Simulation summary

Formula	Space group	Method	Remark	net magnetization [μ_B/atom]
Ag6Mo2O9	R-3m	r2SCAN+U	-	0.00
Zn4B6O13	I-43m	r2SCAN+rVV10	-	0.00
TlVCl3	P63/mmc	r2SCAN+rVV10	-	0.00
MgGa2SnN4	I-42m	r2SCAN	-	0.00
Mn4ZnC2	Pnma	r2SCAN	-	1.46
BaSr3Ti2Ge2O12	Pn-3m	HSE06	-	0.00
K6LiMg4AlSb2As4	C222	r2SCAN+rVV10	-	0.00
Ti2NbAu2	I4/mmm	optB86b-vdW	-	0.00
ZrCu	P4/nmm	r2SCAN	-	0.00
GaAl3P4	Pmn21	r2SCAN	-	0.00
TlFe(CO3)(SeO3)	R-3	r2SCAN+U+rVV10	-	0.00
WSi2N4	P-6m2	r2SCAN	-	0.00
Be6Al2O9	P-31m	r2SCAN	-	0.00
Ti5Ta2N8	P-1	PBEsol	-	0.00
Ce4C3N	Pm-3m	r2SCAN	-	0.00
NiMnAl4O9	Cc	r2SCAN+U	the magnetic order is undecided	0.07
Cd3AsCl3	Pm	r2SCAN+rVV10	-	0.00
KCa6O6(O2)	P21/c	r2SCAN	the magnetic order is undecided	0.07
CoO	P4/nmm	r2SCAN+U+rVV10	-	0.00
NiPd5Zn2	Pmmm	r2SCAN	the magnetic order is undecided	0.16
BiZnHf2Ti3NbO16	P-1	r2SCAN+rVV10	-	0.00
Ag2Ga2AlO5(OH)	P21/m	r2SCAN	-	0.00
Ba2P	R-3m	r2SCAN+rVV10	the magnetic order is undecided	0.30
CaNiO3	Pnma	r2SCAN+U	-	0.00